First-principles data

(110) cubic Be<sub>2</sub>NiV surface [Fm-3m] by DFT-PBEsol -> surface energy σ 2.65 J/m²
cubic Os<sub>4</sub>Pr<sub>3</sub>Ge<sub>13</sub> [Pm-3n] by DFT-r2SCAN -> mean atomic volume 19.2 Å^3/atom
tetragonal ordered Hg<sub>0.5</sub>Cd<sub>0.5</sub>Te [I-42d], temperature: 300 by DFT-r2SCAN -> phonon thermal conductivity κ<sub>ph</sub> in the direction where it is highest, from the Boltzmann equation with r2SCAN at 300 K 0.90 W/m-K, isotopically pure average lattice thermal conductivity at 300 K (r2SCAN, BTE) 0.87 W/m-K, four-phonon (4ph) share of scattering among the phonons responsible for heat transport at 300 K from the Peierls–Boltzmann equation in r2SCAN 37.0 %, r2SCAN BTE mean free path Λ<sub>50</sub> at 50% thermal conductivity accumulation at 300 K 50.0 nm, lattice thermal conductivity κ<sub>a</sub> at 300 K from r2SCAN BTE calculations 0.85 W/m-K, lattice contribution to the thermal conductivity along b at 300 K (Boltzmann transport, r2SCAN meta-GGA) 0.85 W/m-K
tetragonal Nb<sub>4</sub>Ta<sub>9</sub>O<sub>10</sub> [P4/mmm] by DFT-r2SCAN -> bulk elastic modulus 256 GPa